First-principles data

Q: What does r²SCAN with semicore states give for an O atom (bonded to 1 In, 2 Ga and 1 Zn at 1.88 to 2.19 Å) in InGaZnO₄ (amorphous) (defect-free, quenched sample 6) (remark: such values missed their lab check; a learned potential made the glass)?
A: The electric quadrupole coupling constant C_Q of the O-17 nucleus is -2.27 MHz.